Formula	Space group	System	Theory	Result	experiment
indium(III) fluoride (InF3)	R-3c	-	DFT-PBE	D_calc 4.343 g cm⁻³; average nearest-neighbour interatomic distance 2.103 Å; unit cell dimension a 5.589 Å; unit-cell edge length c 14.57 Å; ⟨d_NN⟩ (In site, 6-fold coordination) 2.103 Å	density = 4.39 g/cm³ (hexagonal, 298 K), a = 5.419, c = 14.43 Å (VF3 type)
Cs3CdCl5	I4/mcm	-	DFT-PBEsol	lowest optical phonon frequency at Γ (imaginary shown as negative) 12.42 cm-1	-
tantalum mononitride (TaN)	P6_3/mmc	(11-20)-plane biaxial strain: -1%	DFT-PBEsol	calculated E_g 0.00 eV	unstrained TaN (ε, hexagonal B35): band gap = 0 eV (a metal, no gap)
GaBNSb	R3m	-	rVV10	E_f 0.08 eV/atom	-
KScHf2O6	Amm2	at 5 GPa	DFT-PBE	atomic volume 13.5 Å³ per atom	-
La4Y2O9	C2/m	(100)-plane biaxial strain: -1.5%	DFT-r2SCAN	hole conductivity effective mass (directional harmonic mean) 1.578 m₀; elastic strain energy 4.045 meV atom⁻¹; average in-plane normal stress (+ tensile, − compressive) -2.814 GPa	-
ordered Sn0.25Si0.75O2	Pmm2	-	DFT-PBE	longest Si bond length in the first coordination shell 1.948 Å	-
defect chalcopyrite CdAl2S4	I-4	+2.4% biaxial strain in the (110) plane, other dimensions held	PBEsol+D3	electron band mass 0.26 m₀	-